Simulation summary

An O atom (neighbours Ga at 1.83 Å (which has 4 O), In at 2.10 Å (4 O), In at 2.19 Å (4 O); 2.53 Å from the defect) at interstitial H (charge -1; as H on metal; nearest metals Ga at 1.7 Å, In at 2.0 Å, In at 2.7 Å, Ga at 3.1 Å and Ga at 3.1 Å) in amorphous InGaZnO4 (cooled at 270 K/ps) was studied in HSE06 on r2SCAN geometries (remark: such values missed their lab check; a learned potential made the glass; usually not the lowest form at this charge), where its ¹⁷O quadrupole coupling constant (C_Q) equals 5.34 MHz and its EFG asymmetry parameter η equals 0.20.